BiPd$_{8}$Sn$_{2}$ [#12]; r²SCAN; volume 17.0 Å³ per atom
AgSe$_{4}$Sn$_{3}$ [#139]; r2SCAN+rVV10; states at the Fermi level per eV per atom of its element (Ag 4d) 0.17; states at the Fermi level per eV per atom of its element (Sn 5s) 0.20; states at the Fermi level per eV per atom of its element (Sn 5p) 0.14; states at the Fermi level per eV per atom of its element (Se 4p) 0.37